Simulation summary

formula	space group	method	mean electron mass [electron masses]
Hf₄O₁₂SnZn₃	Im3̄, No. 204	mBJ	1.09